C54 TiSi2 (Fddd), W incorporated on the Si sublattice (W_Si), 1/24 substitution
functional: r²SCAN+SOC
density of states within about 0.4 eV of the Fermi level: 0.394 states/eV per atom

Rh4Sn3Sb (Pm)
functional: DFT-PBEsol
density of states within about 0.4 eV of the Fermi level: 0.446 states/eV per atom

TaNbMo2S8 (Pmm2), Fe incorporated on the Nb sublattice (Fe_Nb), 1/4 substitution
functional: HSE06+D3(BJ)
density of states within about 0.4 eV of the Fermi level: 0.149 states/eV per atom

CeNiZn (P-62m), neutral missing Ni atom (v_Ni) (6-fold site), simulation box of 27 atoms
functional: DFT-r2SCAN
density of states within about 0.4 eV of the Fermi level: 1.913 states/eV per atom

MgRh4In3 (I4/mmm)
functional: vdW-DF-cx
density of states within about 0.4 eV of the Fermi level: 0.271 states/eV per atom

MgLaRhGe2 (I-4m2), Sr incorporated on the La sublattice (Sr_La), 1/5 substitution
functional: optB88-vdW
density of states within about 0.4 eV of the Fermi level: 0.554 states/eV per atom

AgZnGa (I4mm), In substituting for Zn, 1 in 9
functional: HISS
density of states within about 0.4 eV of the Fermi level: 0.206 states/eV per atom

La2CoRh3Pt6 (C2/m)
functional: DFT-PBEsol
remark: not the ground state
density of states within about 0.4 eV of the Fermi level: 0.911 states/eV per atom
spin polarisation near the Fermi level: -15.00 %
shear modulus (Hill average): 82.47 GPa
Young's modulus (Hill average): 216.4 GPa
largest spin moment on one atom: 1.260 μB
energy of mixing from LaRh2Pt3 and LaCo2Pt3 in the Cmmm structure: 6.633 meV/atom

TaW4N5 (P-6m2), O substituting for N (site 1 of 3), 1 in 20
functional: DFT-PBEsol
density of states within about 0.4 eV of the Fermi level: 0.437 states/eV per atom

Y2PtSi3 (P6/mmm), Ti substituting for Y (next to 12 Si), 1 in 8
functional: DFT-r2SCAN
density of states within about 0.4 eV of the Fermi level: 0.314 states/eV per atom

NbRu2Al (Fm-3m)
functional: HISS
density of states within about 0.4 eV of the Fermi level: 0.010 states/eV per atom

TiNbWRu (Pmmm), neutral antisite Nb on the Ru sublattice (Nb_Ru), simulation box of 32 atoms
functional: DFT-HSE06
density of states within about 0.4 eV of the Fermi level: 0.545 states/eV per atom

Pd9AgSn2 (P4/mmm), neutral C in an interstitial position (C_i), simulation box of 24 atoms
functional: HSE12s
density of states within about 0.4 eV of the Fermi level: 0.285 states/eV per atom

LaCu4Ga6 (P-6m2)
functional: DFT-PBEsol
density of states within about 0.4 eV of the Fermi level: 0.324 states/eV per atom

Cr3N2 (R-3c), neutral C in an interstitial position (C_i), simulation box of 40 atoms
functional: MS1
remark: doubtful: the average over energy may be far from the value at the Fermi level itself, and can even change the other way
density of states within about 0.4 eV of the Fermi level: 0.897 states/eV per atom

Y2PTe (R-3m)
functional: GAM
density of states within about 0.4 eV of the Fermi level: 0.360 states/eV per atom

Cu2CoSiO5 (C2/m), Cr substituting for Co, 1 in 4
functional: DFT-PBEsol
remark: doubtful: the moment doesn't fit the electron count, so bands are partly filled on this k-mesh
density of states within about 0.4 eV of the Fermi level: 0.518 states/eV per atom
spin polarisation near the Fermi level: -35.61 %
net spin moment of the cell: 14.67 μB
largest spin moment on one atom: 2.533 μB

Nb2BGe (P6_3/mmc), Si incorporated on the Ge sublattice (Si_Ge), 1/8 substitution
functional: AM05
density of states within about 0.4 eV of the Fermi level: 0.452 states/eV per atom

D03 Fe3Ga
functional: HSEsol
density of states within about 0.4 eV of the Fermi level: 0.455 states/eV per atom
spin polarisation near the Fermi level: -51.35 %
largest spin moment on one atom: 3.161 μB
observed: ordered moment 2.18 μB (for Fe, 298 K, site D)

AlB2-type MgB2 (P6/mmm)
functional: r²SCAN+D3(BJ)-ATM
density of states within about 0.4 eV of the Fermi level: 0.213 states/eV per atom

Sr2Ir3PtGa4 (P-4m2), Li incorporated on the Ga sublattice (Li_Ga) (site 1 of 3), 1/16 substitution
functional: DFT-HSE06
density of states within about 0.4 eV of the Fermi level: 0.288 states/eV per atom

Ca2LaAlN (P4/mmm), neutral Ca-on-La antisite, 30-atom cell
functional: DFT-PBEsol
density of states within about 0.4 eV of the Fermi level: 0.758 states/eV per atom

PdPS (P2_13), neutral antisite Pd on the S sublattice (Pd_S), simulation box of 24 atoms
functional: DFT-PBEsol
density of states within about 0.4 eV of the Fermi level: 0.451 states/eV per atom

Au2Ag3 (I4/mmm), Pt substituting for Ag (next to 4 Ag and 8 Au), 1 in 15
functional: DFT-HSE06
density of states within about 0.4 eV of the Fermi level: 0.223 states/eV per atom

HfFeCoGa (F-43m), Ni substituting for Co, 1 in 8
functional: r²SCAN+rVV10+SOC
density of states within about 0.4 eV of the Fermi level: 0.452 states/eV per atom

fluorite-type PtSn2, Cu incorporated on the Pt sublattice (Cu_Pt), 25% Cu-doped
functional: DFT-HSE06
remark: doubtful
density of states within about 0.4 eV of the Fermi level: 0.324 states/eV per atom

Zr4TiCrN6 (P3m1), C incorporated on the N sublattice (C_N) (site 3 of 6), 1/24 substitution
functional: DFT-PBEsol
density of states within about 0.4 eV of the Fermi level: 0.322 states/eV per atom
spin polarisation near the Fermi level: -10.10 %
net spin moment of the cell: 7.928 μB
largest spin moment on one atom: 1.869 μB

CaZr3N4 (P6_3/mmc), neutral missing N atom (v_N) (next to 6 Zr), simulation box of 48 atoms
functional: DFT-PBEsol
density of states within about 0.4 eV of the Fermi level: 0.255 states/eV per atom

HfTa2MoC3 (R3m), Ti substituting for Ta (site 1 of 2), 1 in 8
functional: DFT-HSE06
density of states within about 0.4 eV of the Fermi level: 0.163 states/eV per atom

Ti9MnGe7 (P-31m), large pair separation
functional: DFT (LDA)
density of states within about 0.4 eV of the Fermi level: 0.737 states/eV per atom
spin polarisation near the Fermi level: 1.99 %
net spin moment of the cell: 2.139 μB
largest spin moment on one atom: 1.360 μB

La4AsTe3 (Cmmm), Br incorporated on the Te sublattice (Br_Te) (site 2 of 2), 1/12 substitution
functional: DFT-PBEsol
density of states within about 0.4 eV of the Fermi level: 0.564 states/eV per atom

AuAg2 (Immm), Cd incorporated on the Au sublattice (Cd_Au), 1/9 substitution
functional: r²SCAN+SOC
density of states within about 0.4 eV of the Fermi level: 0.288 states/eV per atom